compound	case	theory	remark	Ec − E(+1/-1) between the ground-state sites of the two charge states (q = -1: hydride only) [eV]	energy separation EC − ET for the +1/-1 transition between the lowest-energy sites of the two charge states [eV]
H interstitial in 3:1:2 (In:Ga:Zn) amorphous In-Ga-Zn oxide	simulation cell of 168 atoms, sample ID 3	DD-PBE0	a learned potential made the glass; not checked against measurements	-0.69	-0.47